Computed values

PBE0-D3(BJ)//ωB97X-D3(BJ) predicts that e + W(CO)<sub>2</sub>(NO) → CO + W(CO)(NO)+ + 2e (dissociative ionization, gas phase) (remark: not checked against measurements; a ground state's spin is unsure) has a thermochemical reaction threshold ΔE(0 K) of 9.59 eV.
r2SCAN-D4//ωB97X-D3(BJ) gives gaseous InCl2(Me-amd) (name: dichloro(N,N'-dimethylacetamidinato)indium) (remark: not checked against measurements) a vertical ionization potential of 8.27 eV, an adiabatic ionization energy of 7.89 eV, an adiabatic electron affinity EA_ad of 1.21 eV and a vertical electron detachment energy of the anion of 2.49 eV.
r2SCAN + T-matrix and Boltzmann transport gives a vacancy on Ga's site in α-Ga<sub>2</sub>O<sub>3</sub> (charge state -3, free-carrier scattering neglected, defect concentration 1 × 10²⁰ cm⁻³, directionally averaged) (remark: this method missed its lab check on dopants that give free carriers; the defect's scattering is probably a little low; the change in the bonds probably reaches beyond the atoms calculated; a lower structure may have been missed; this charge state may not be the stable one) a loss of lattice thermal conductivity (LTC) at 300 K of 20 % and an excess thermal resistivity at 300 K of 15 m K/kW.
scalar-relativistic MP2 gives a single gas-phase pair of neutral F and Cr atoms (lowest state found, E(AB) − E(A) − E(B)) (remark: not checked against measurements) an interatomic potential at 0.45 Å of 652.7 eV, an interatomic potential at 0.5 Å of 462.1 eV, an interatomic potential at 0.6 Å of 240.3 eV, an interatomic potential at 0.7 Å of 132.8 eV, an interatomic potential at 0.8 Å of 77.92 eV and an interatomic potential at 0.9 Å of 47.80 eV.